crystal  space group  method  a-axis lattice constant [Å]  length of lattice vector c [Å]
La8GeTe4S3  R-3m  DFT-r2SCAN  8.725  22.20